trigonal Zn₂MgSe₃ (space group P3m1, No. 156) / MACE-MPA-0 (machine-learned potential) / formation energy -0.89 eV/atom
trigonal Mn₂SSe (space group P3m1, No. 156) / PET-OMat-S (machine-learned potential) (remark: not the ground state) / volume 24.3 Å³/atom
Ni2AuIn3 (space group Cmmm) / PET-OMat-S (machine-learned potential) / shear modulus (Hill average) 35.84 GPa / Young's modulus (Hill average) 95.55 GPa / Poisson's ratio (Hill average) 0.333 / longitudinal speed of sound in a polycrystal 3.890 km/s / transverse speed of sound in a polycrystal 1.947 km/s / elastic Debye temperature 242.5 K
hexagonal MoAs (molybdenum monoarsenide) (space group P6₃/mmc, No. 194) / PBE / density 8.657 g/cm³ / mean distance to the nearest neighbour 2.567 Å / lattice constant a 3.347 Å / lattice constant c 6.758 Å / mean distance from the As site to its 6 nearest neighbours 2.567 Å